formula  symmetry  case  method  remark  surface energy [J/m²]
Cu$_{9}$Ag  C2/m, #12  (010) surface, 5.4 Å thick film  hybrid DFT (HSE06)  doubtful: it includes the strain energy of another functional's geometry  1.31